Simulation summary

nickel osmium selenide (NiOsSe4) in P21/c; r2SCAN; total magnetic moment per atom 0.00 Bohr magnetons per atom